Simulation summary

In2Al2P3Bi (Pm, #6) was studied in WC (remark: doubtful: it includes the strain energy of another functional's geometry), where its ΔEf equals -0.17 eV/atom. Nb4N2O (P-6m2) was studied in PBEsol, where its ΔEf equals -1.00 eV/atom. Within PET-OMat-S (machine-learned potential), Ag2PbSnS4 (C2/m, #12) is found to have a ΔEf of -0.25 eV/atom. Within r2SCAN, Sn2SiC (Cm, #8) is found to have a ΔEf of 0.56 eV/atom.